| compound | space group | case | method | remark | result |
|---|---|---|---|---|---|
| clean (100) surface of TiN | - | reaction [C4H9S]* + Mo(PhEt)2 → [C4H9S]Mo(PhEt)* + PhEt (Mo(PhEt)2 = bis(ethylbenzene)molybdenum) at a full inhibitor layer of butanethiol (bound by BuSH → C4H9S* + ½ H2; 5.6 per nm²), less one molecule per cell,, supercell area 1.78 nm², p_gas = 10 Pa | transition-state theory on r²SCAN+rVV10 | not checked against measurements; from a constrained structure, not a true saddle; its electronic state is in doubt; the reference layer relaxed to a lower form; with estimated vibrations | Arrhenius activation energy referenced to the adsorbed state at 250 °C 3.32 eV; log10 of the prefactor of the reaction from the adsorbed state in s⁻¹ at 250 °C 12.8; log10 k_fwd (k_fwd in s⁻¹, adsorbed reactant) at 250 °C -19.2 |
| pristine Ir(111) | - | C atom (bonded to 2 H and 2 C; one of 2 alike) of intact adsorbed (1,3-cyclohexadiene)(methylcyclopentadienyl)iridium, adsorbate coverage of 0.98 per nm² | RPBE ΔSCF on r²SCAN+rVV10 geometries | not checked against measurements; partly dissociated, with a bond stretched by over 18%; the hole is probably overscreened in this small cell; a charge-transfer final state, so the main line may lie higher | core-level C 1s binding-energy shift (relative to C bonded to 2 H and 2 C in gaseous Ir(MeCp)(chd), after adding the adsorbate-free surface's work function) 1.01 eV |
| reaction MoH2Cp2* → MoH2(Cp)* + (Cp)* on Mo(110) precovered with 4.6 NH per nm² | - | cell cross-section 1.75 nm^2 | harmonic transition-state theory on rev-vdW-DF2 | this method missed its lab check on clean surfaces' barriers; may be too fast, as any rise to the separated fragments isn't counted | log10 of the forward rate coefficient in s⁻¹ at 200 °C 10.0; log10 of the forward rate coefficient in s⁻¹ at 300 °C 10.5; log10 of the forward rate coefficient in s⁻¹ at 400 °C 10.9; common logarithm of the reaction probability per surface collision from the gas phase at 300 °C, layer blocking not included 0.0 |
| greenockite (CdS) | - | Fe_Cd | DD-RSH-CAM | - | shortest Fe–S separation, defect charge +1 2.34 angstrom; displacement of Fe from the lattice site in charge state +1 0.01 angstrom; shortest Fe–S separation, defect charge 0 2.42 angstrom; displacement of Fe from the lattice site in charge state 0 0.01 angstrom |
| a single Mo adatom on W(110) with Ti in a quarter of its top layer | - | - | r²SCAN+rVV10 | this method missed its lab check on metal adatoms; the added element's arrangement is assumed | energy change on adsorbing an isolated atom on the surface (negative if bound) -5.251 eV |
| hydrogenated amorphous silicon carbonitride (SiCN:H) with 39% H (modelled as Si36N22C28H54) | - | one HCl molecule, at one cell's lowest site, centred 2.7 Å from the nearest atom of the undisturbed glass, closest contact H to N 1.66 Å | rev-vdW-DF2 on r²SCAN+rVV10 geometries | not checked against measurements; the glass is a bond-switching model; for the intact gas, which may also react with the glass | solution energy (relative to the free gas, negative if bound) -0.60 eV |
| Co(CO)3 adsorbed on Co/Si-terminated CoSi(100) | - | - | optB88-vdW//rev-vdW-DF2 | the same calculation in rev-vdW-DF2 missed its lab check; some starts fell apart, so it may be short-lived | formation energy relative to Co(s), CH4(g), H2O(g) and H2(g) 3.28 eV |
| tin-doped InAs (F-43m) with a dopant concentration of 6.6×10²⁰ atoms/cm³ (3.7% of the indium replaced) | - | periodic dopant array, charge state q = 0, cell fixed to the undoped r2SCAN+rVV10 lattice, no SOC | r²SCAN | the same calculation in HSE06 missed its lab check; the band is ill-defined at some k-points; the sampled k-points may miss some valleys | m*e,opt 0.239 m_e; unscreened plasma frequency 1.95 eV |
| a-InGaZnO4 model prepared by cooling at 270 K/ps | - | O atom (bonded to 2 In and 2 Ga; to 2 In and 1 Ga without the defect; 2.66 Å from the defect) at an O vacancy holding one H (charge -1; as H on metal; the missing O was bonded to 2 In, 1 Ga and 1 Zn; nearest metals In at 1.9 Å, Ga at 1.9 Å, Zn at 2.0 Å, In at 2.7 Å and Ga at 3.6 Å) | HSE06 on r²SCAN geometries | such values missed their lab check; a learned potential made the glass; it may ionize in a larger cell; metals trap two of the electrons, and in HSE06 such forms are almost never as stable as charge +1 | ¹⁷O C_Q -2.45 MHz |
| neutral Se atom interacting with a neutral Sn atom in vacuum | - | lowest electronic state found, relative to the separated-atom limit | scalar-relativistic LDA | not checked against measurements | two-body interaction energy at 1.3 Å separation 48.03 eV; two-body interaction energy at 1.4 Å separation 29.91 eV; two-body interaction energy at 1.5 Å separation 17.66 eV; two-body interaction energy at 1.6 Å separation 9.309 eV; two-body interaction energy at 1.8 Å separation -0.174 eV; two-body interaction energy at 2 Å separation -4.231 eV |
| gas-phase dissociation MoCpCl2 → MoCpCl + Cl | - | - | PBE0-D3(BJ)//ωB97X-D3(BJ) | not checked against measurements | BDE at 0 K 3.91 eV |
| a CuInP2S6-type monolayer of CuInP2Se6 | - | uniform polarization reversal at fixed lattice, starting with the dipole pointing up, s is the path length over all atoms | r²SCAN+rVV10 | not checked against measurements | height of the mobile cation above the layer's middle at s = 0.28 Å 1.04 Å; height of the mobile cation above the layer's middle at s = 0.55 Å 0.78 Å; height of the mobile cation above the layer's middle at s = 0.83 Å 0.52 Å; height of the mobile cation above the layer's middle at s = 1.09 Å 0.27 Å; height of the mobile cation above the layer's middle at s = 1.38 Å 0.00 Å |
| first transition state in the aqueous cleavage of the Si-N bond of SiF3-NHSiH3 (a cluster model of silicon nitride) by HF2⁻ with NH4⁺ | - | 3 further explicit waters, etchant at 1 mol/L, its parts already together, associative path; at this point: Si-F forms | ωB97M-V/SMD//B3LYP-D4 | the vibrations don't confirm a saddle | Si-N Wiberg bond order (bond to the leaving group) 0.86; intrinsic atomic orbital (IAO) charge on the Si center 2.07 e; IAO atomic charge on the departing N atom -1.22 e |
| unsupported 6-cation-layer HfO2 (001) slab cleaved from the monoclinic P21/c phase | - | 2×1 cell, bare, doped with 1 Ti for Hf per 53 Å² cell, dopants in the outermost cation layer | one-shot HSE06 on r²SCAN+rVV10 orbitals and geometries | not checked against measurements | doping reaction energy (reactant: rutile TiO2, by-product: monoclinic HfO2) -0.237 eV per Ti |
| Rh | Fm-3m | Pd_Rh at the (111) CTB | r²SCAN | this method missed its lab check | Δγ per 1% of sites (dilute random solution estimate) 0.9 mJ/m² |
| neutral Ni atom interacting with a neutral Tc atom in vacuum | - | lowest electronic state found, relative to the separated-atom limit | scalar-relativistic LDA | not checked against measurements | two-body interaction energy at 1.3 Å separation 19.62 eV; two-body interaction energy at 1.4 Å separation 10.02 eV; two-body interaction energy at 1.5 Å separation 4.107 eV; two-body interaction energy at 1.6 Å separation 0.414 eV; two-body interaction energy at 1.8 Å separation -3.388 eV; two-body interaction energy at 2 Å separation -4.481 eV |
| oxidative addition (OA) saddle point of the gas-phase reaction IrH(CO)3 + HCl → IrH2Cl(CO)3 | - | on the S = 0 spin surface | ωB97X-D3(BJ) | - | imaginary frequency magnitude 695 cm^-1; q_Hirshfeld (first reactant fragment) 0.07 e |
| TiSi2 | Fddd | Mg on Ti's site, with a the shortest axis and c the longest | r²SCAN | not checked against measurements | formation energy above that of the most favorable Mg site, at the Ti-rich extreme where the formation energy of a native defect falls to zero 2.24 eV; formation energy above that of the most favorable Mg site, at the Si-rich extreme where the formation energy of a native defect falls to zero 0.00 eV; ΔEf relative to the most stable Mg site (midpoint chemical potentials) 0.00 eV |
| neutral Cs atom interacting with a neutral Bi atom in vacuum | - | lowest state found, head-on (180° c.m. scattering), c.m. energies | scalar-relativistic ωB97M-V | not checked against measurements | apsis of the collision at 300 eV 1.072 angstrom; apsis of the collision at 1000 eV 0.799 angstrom; apsis of the collision at 3000 eV 0.584 angstrom |
| Nb | Im-3m | V_Nb (q = 0) | RPBE on r²SCAN geometries | not checked against measurements | formation energy E_f 2.61 eV |
| Si(100)-(2×1) surface with every surface dimer terminated by one H per atom | - | etch step (*Si)2(*SiH)Si(OH) + HF(g) → (*Si)2SiF(OH) + *SiH2 (HF breaking the Si-Si dimer bond), 1.18 nm^2 surface supercell | transition-state theory on r²SCAN+rVV10 | this method missed its lab check on barriers | base-10 logarithm of the forward rate per unoccupied site in s⁻¹, from the gas at 1 Torr, 25 °C -13.7; base-10 logarithm of the forward rate per unoccupied site in s⁻¹, from the gas at 1 Torr, 250 °C -6.6; base-10 logarithm of the forward rate per unoccupied site in s⁻¹, from the gas at 1 Torr, 600 °C -2.7; log10(k/s⁻¹) from the adsorbed state at 25 °C -12.2; log10(k/s⁻¹) from the adsorbed state at 250 °C -1.5; log10(k/s⁻¹) from the adsorbed state at 600 °C 4.2 |
| monoclinic (P21/c) HfO2 with Te on 3.12% of the cation sites | - | stress-free, one quasi-random Hf31TeO64 cell | GGA-PBEsol | not checked against measurements | shortest edge length of the pseudo-cubic unit cell 5.108 angstrom; intermediate pseudocubic lattice parameter 5.179 angstrom; longest pseudocubic lattice parameter 5.287 angstrom |
| ZrO2 in the tetragonal P42/nmc phase with 12.5% titanium substitution on the cation sublattice | - | in-plane lattice fixed to the polar phase's (001) plane at 0% biaxial strain, most stable orientation of this phase, one Zr28Ti4O64 special quasirandom structure | DFT-LDA | the same calculation in r2SCAN+rVV10 missed its lab check; linear only in small fields | mean strain-clamped static permittivity, electronic plus ionic 51.7; ε⊥ at constant strain (4-fold axis in-plane) 70.1; lowest eigenvalue of the clamped static dielectric tensor 20.3; intermediate principal low-frequency dielectric constant at constant strain, ionic plus electronic 54.3; maximum principal value of the clamped static dielectric tensor (constant strain) 80.7 |
| hydroxylated wurtzite ZnO(0001) (5.6 bridging OH/nm²) | - | Zn atom (in HOZn; bonded to O, and to 2 O of the surface) of the adsorbed product of the step O-ZnEt* + H2O → O-Zn(OH)* + C2H6 (earlier: ZnEt2 binds at O-H and loses Et as C2H6), adsorbate coverage of 0.92 per nm² | r²SCAN ΔSCF on r²SCAN+rVV10 geometries | its lab check passed, but had no case like this; the slab has an unscreened polarization field; the product may have lower forms | final-state component of the Zn 2p3/2 CLS (referenced to the substrate line) 0.11 eV |
| HfPdGe | P21/m | r2SCAN structure, axes b < a < c | LAK | - | vF (Fermi-surface average) 3.24 ×10⁵ m/s |
| aqueous Si–H oxidation of SiF3-H with HO2⁻ as the oxidizing agent | - | stepwise oxidative pathway, 1 M etchant, 3 added explicit waters | ωB97M-V/SMD//B3LYP-D4 | this method missed its lab check; probably too high, as this functional overestimates saddles with a long O-O bond | electronic energy of the second transition state relative to the separated reactants (H-O forms, Si-H breaks and O-O breaks) -29.4 kJ/mol |
| MoO2Cl on β-Mo2N(001) with both Mo and N atoms in the terminating layer | - | - | detailed balance with unit sticking on r²SCAN+rVV10//rev-vdW-DF2 | the same calculation in rev-vdW-DF2 missed its lab check on binding energies | log10 of the rate constant for desorption in s⁻¹ at 200 °C -41.5; log10 of the rate constant for desorption in s⁻¹ at 300 °C -30.9; log10 of the rate constant for desorption in s⁻¹ at 400 °C -23.5 |
| polar orthorhombic (Pca21) Hf0.5Zr0.5O2 with Ti on 18.8% of the cation sites | - | stress-free, one quasi-random Hf13Zr13Ti6O64 cell, uniform polarization reversal through the tetragonal structure | r²SCAN+rVV10 | this method missed its lab check; the tetragonal structure is distorted; real films switch at far lower fields | theoretical intrinsic coercivity from the steepest slope of the polarization-reversal path, forward 16.2 MV/cm; backward intrinsic coercive field (maximum-slope estimate from the switching path) 11.4 MV/cm |
| 4H-SiC(0001), with one H on each top Si atom, after adsorbing 2.0 H per nm² | - | reaction H(g) → H(surface), 0.98 nm^2 surface supercell | RPBE//r²SCAN+rVV10 | r2SCAN+rVV10 missed its lab check on metals; a rebuilt layer, which a real surface needn't reach; on the hexagonally stacked one of this polytype's two terraces | cumulative average reaction energy up to this coverage, starting from zero -1.58 eV |
| gaseous SbF2⁺ | - | singlet, cation of: antimony difluoride | ωB97X-D3(BJ) | - | distance from central Sb to ligand F 1.838 angstrom; bond angle ∠(F–Sb–F) 96 deg |
| gaseous RhCp(py) | - | name: (cyclopentadienyl)(pyridine)rhodium | binary-encounter-Bethe (BEB) theory on Hartree-Fock orbitals with an ωB97M-V threshold | not checked against measurements; Hartree-Fock's electronic state may differ from DFT's | peak total electron-impact ionisation cross-section 27.9 Å²; electron energy at the peak of the ionisation cross section 77 eV |
| the gas-phase dissociative ionization e⁻ + Zn(OAc) → Zn + OAc⁺ (rearranged) + 2 e⁻ | - | - | ωB97M-V//ωB97X-D3(BJ) | not checked against measurements | thermodynamic threshold (T = 0 K) 9.69 eV |